Simulation summary

Crystal  Space group  Case  Method  Remark  Result
Ga2RhCoLa  P2_1/m  -  r2SCAN meta-GGA  -  electrons per atom (filled shells, La 5d) 2.1; band centre from the Fermi level (filled shells, La 5d) -2.72 eV; electrons per atom (filled shells, La 4f) 0.2; band centre from the Fermi level (filled shells, La 4f) -1.79 eV; electrons per atom (filled shells, Co 3d) 7.9; band centre from the Fermi level (filled shells, Co 3d) -1.85 eV
C6H4N2Se  P2_1/c  -  HSE06 hybrid DFT  -  theoretical band gap 4.28 eV
Sn4Au3CuSr2  P-4m2  -  r2SCAN meta-GGA  -  colour CIELAB (L*) 73; colour CIELAB (a*) 2; colour CIELAB (b*) -1; colour CIELAB (C*) 2
La2VRh3As4  P-4m2  -  r2SCAN meta-GGA  metallic, and in good metals electrons carry most of the heat  bulk over shear modulus 2.47; longitudinal sound speed 4.90 km/s; transverse sound speed 2.52 km/s; mean sound speed 2.82 km/s; Debye temperature 315 K; minimum lattice thermal conductivity 0.78 W/(m K)
ZnAg7Mg2Sb2  Cmmm  121Sb Mössbauer spectrum  r2SCAN meta-GGA  -  isomer shift against InSb (Sb) -0.08 mm/s; quadrupole coupling (Sb) -8.81 mm/s; field gradient Vzz (Sb) 20.1 ×10²¹ V/m²; field gradient's asymmetry (Sb) 0.35
IrRhCa2Si2  Ibam  -  r2SCAN meta-GGA  -  mean interband ε2 from 800 to 2500 nm 16
CsSiP2O7F  P2_1  -  r2SCAN meta-GGA  -  distance to the next valence band 0.00 eV
V2OF5  P1  -  r2SCAN+U shifted to the HSE06 gap  -  refractive index at long wavelengths 1.84; electronic permittivity 3.38; refractive index at 589 nm 1.96; birefringence at long wavelengths 0.522; birefringence at 589 nm 0.697; Abbe number 6.9
LiNiCO7S  P2_1  -  r2SCAN+U  -  electron mass (along a) 23 m_e
Ca4GeI4  C2/m  -  r2SCAN+rVV10  -  hole mass (along b) 0.30 m_e; hole mass (at 10° from a) 9.8 m_e; hole mass (at 10° from the normal to the ab plane) 16 m_e
CdCu2GeTeSe3  Cm  -  r2SCAN+rVV10  -  elastic constant (C11) 105 GPa; elastic constant (C12) 35.4 GPa; elastic constant (C13) 52.9 GPa; elastic constant (C22) 103 GPa; elastic constant (C23) 54.2 GPa; elastic constant (C33) 78.7 GPa
ThTlTe2Br  P2_1/m  -  r2SCAN+rVV10  -  electron density of states mass 2.1 m_e; effective density of conduction states at 300 K 7.4e+19 per cm³; distance to the next conduction band 0.27 eV; hole mass 0.96 m_e; hole density of states mass 2.0 m_e; effective density of valence states at 300 K 6.8e+19 per cm³